(10-10)-oriented hexagonal MgCu2 surface (#194), slab thickness = 8.5 Å by r²SCAN+D3(BJ)-ATM -> surface energy 1.54 J/m2